Li<sub>2</sub>B<sub>2</sub>Se<sub>5</sub> (space group Cmcm) by G0W0@r²SCAN -> theoretical smallest vertical QP gap minus fundamental QP gap (G₀W₀ without e–h interaction) 0.00 eV